First-principles data

PBE0-D3(BJ)/SMD//B3LYP-D4 gives the wet-etch step in which HF in water breaks the W-O bond of the WO3 cluster model WO2(OH)-OWO2OH (1 additional explicit water molecule(s), 1 M etchant, pathway starting with coordination of the new group to the metal) (remark: this method missed its lab check; the vibrations don't confirm a saddle; the metal has fewer neighbors than in many solids, so may react far more easily than its film; the metal may hold too few waters; ωB97M-V's barriers on metals are below measured ones; forms with a further bridge, which can be much lower, were left out) an effective activation Gibbs energy at 25 °C (maximum rise above the lowest preceding minimum, reactants included) of 47.9 kJ mol⁻¹ and a decadic logarithm of the Eyring–Polanyi rate per bond in s⁻¹ at 25 °C with etchant at 1 mol dm⁻³ of 4.4. ωB97M-V/SMD//B3LYP-D4 predicts that the Si-C bond-breaking step in wet etching of low-k SiCOH (modeled by the Si(OSiH3)2(OH)-CH3 cluster) by aqueous NH2O⁻ (associative pathway, second alternative to the lowest one located, 3 additional explicit waters, etchant concentration 1 mol/L) (remark: this method missed its lab check) has an effective activation Gibbs energy at 25 °C (maximum rise above the lowest preceding minimum, reactants included) of 157.6 kJ mol⁻¹. ωB97M-V/C-PCM//B3LYP-D4 predicts that H2O2-mediated oxidation of the SiGe model compound SiH(GeH3)(OH)–H at the Si–H bond in water (3 extra explicit H2O, [etchant] = 1 M, multistep oxidation, not the lowest path found) (remark: this method missed its lab check; probably too high, as this functional overestimates saddles with a long O-O bond) has an effective activation Gibbs energy at 25 °C (maximum rise above the lowest preceding minimum, reactants included) of 128.2 kJ mol⁻¹. LC-ωPBE-D3(BJ)/SMD//B3LYP-D4 predicts that the aqueous cleavage of the Si-O bond of SiF-O at a corner of the cube Si8O12, whose other corners bear H (a cluster model of SiO2) by HF with H3O⁺ (associative mechanism, 3 additional explicit waters, preformed etchant complex at 1 mol/L) (remark: this method missed its lab check) has an effective activation Gibbs energy at 25 °C (maximum rise above the lowest preceding minimum, reactants included) of 77.7 kJ mol⁻¹ and a log10 of the pseudo-first-order Eyring rate constant per bond in s⁻¹ at 25 °C and 1 mol/L preassociated etchant of -0.8. ωB97M-V/SMD//B3LYP-D4 predicts that the aqueous cleavage of the Si-N bond of SiF2-NH in the ring SiF2NH(SiH2NH)3 (a cluster model of silicon nitride) by F⁻ (3 further explicit waters, etchant at 1 mol/L, an alternative to the lowest path found, associative path) (remark: this method missed its lab check; ωB97M-V's Si-N barriers are far below those from measured etch rates) has an effective activation Gibbs energy at 25 °C (maximum rise above the lowest preceding minimum, reactants included) of 66.4 kJ mol⁻¹. ωB97M-V/SMD//B3LYP-D4 predicts that the aqueous cleavage of the Ge-Ge bond of Ge(OH)-Ge at a corner of a ten-atom cage cut from germanium and capped with H, as on a (111) face (a cluster model of germanium) by HF (with 3 extra explicit water molecules and 1 M etchant, via a direct route with no adduct, other than the lowest route identified) (remark: this method missed its lab check; rough, as a constrained structure stands in for a saddle; ωB97M-V's barriers for Ge and SiGe are far above those from measured etch rates) has an effective activation Gibbs energy at 25 °C (maximum rise above the lowest preceding minimum, reactants included) of 134.5 kJ mol⁻¹. PBE0-D3(BJ)/SMD//B3LYP-D4 predicts that the cleavage of the Si-N bond in Si(OH)3-NH2 (Si3N4 cluster model) by aqueous F⁻ in the presence of NH4⁺ (cluster + 3 explicit waters, 1 mol dm⁻³ etchant as a preassociated complex, alternative path no. 2, associative) (remark: this method missed its lab check; ωB97M-V's Si-N barriers are far below those from measured etch rates) has an effective activation Gibbs energy at 25 °C (maximum rise above the lowest preceding minimum, reactants included) of 41.0 kJ mol⁻¹. ωB97M-V/C-PCM//B3LYP-D4 predicts that H3PO4-promoted hydrolysis of the Si-O linkage of Si(OH)F2-OH in water (3 additional explicit water molecules, 1 M etchant, associative mechanism) (remark: this method missed its lab check) has an effective activation Gibbs energy at 25 °C (maximum rise above the lowest preceding minimum, reactants included) of 47.9 kJ mol⁻¹ and a decadic logarithm of the Eyring–Polanyi rate per bond in s⁻¹ at 25 °C with etchant at 1 mol dm⁻³ of 4.4. LC-ωPBE-D3(BJ)/SMD//B3LYP-D4 predicts that the SiH3-SnH3 + H2O2 reaction in water (Si–Sn bond oxidation, cluster model of SiGeSn) (3 further explicit waters, etchant at 1 mol/L, a second alternative to the lowest path found, multistep oxidation) (remark: this method missed its lab check) has an effective activation Gibbs energy at 25 °C (maximum rise above the lowest preceding minimum, reactants included) of 151.8 kJ mol⁻¹. PBE0-D3(BJ)/SMD//B3LYP-D4 gives the aqueous cleavage of the In-As bond of In(OH)2(H2O)-AsH2 (a cluster model of InAs) by HF (4 further explicit waters, etchant at 1 mol/L, an alternative to the lowest path found, a path on which the metal first binds the new group) (remark: this method missed its lab check; the metal has fewer neighbors than in many solids, so may react far more easily than its film; the metal may hold too few waters; ωB97M-V's barriers on metals are below measured ones) an effective activation Gibbs energy at 25 °C (maximum rise above the lowest preceding minimum, reactants included) of 97.4 kJ mol⁻¹. ωB97M-V/SMD//B3LYP-D4 gives the aqueous cleavage of the Si-O bond of Si(OH)F2-OH by HO2⁻ (keeping its O-O bond) (3 additional explicit water molecules, 1 M etchant, associative mechanism) (remark: this method missed its lab check) a Δ‡G at 25 °C (greatest increase from the reactants or any preceding local minimum, counting those off the path) of 91.2 kJ mol⁻¹, a decadic logarithm of the Eyring–Polanyi rate per bond in s⁻¹ at 25 °C with etchant at 1 mol dm⁻³ of -3.2 and a log k_2 (Eyring, per bond, k_2 in M⁻¹ s⁻¹, 25 °C, infinite dilution) of 6.3. r2SCAN-D4/SMD//B3LYP-D4 gives the aqueous cleavage of the Al-O bond of [Al(OH)3-OSi(OH)3]⁻ (a cluster model of a silicate of Al) by water (microsolvated by 3 additional waters, hydrolysis in pure water) (remark: this method missed its lab check; the metal has fewer neighbors than in many solids, so may react far more easily than its film; the metal may hold too few waters; ωB97M-V's barriers on metals are below measured ones; forms with a further bridge, which can be much lower, were left out) an effective activation Gibbs energy at 25 °C (maximum rise above the lowest preceding minimum, reactants included) of 56.6 kJ mol⁻¹ and a log10 of the per-bond transition state theory rate in s⁻¹ at 25 °C in pure H2O of 2.9.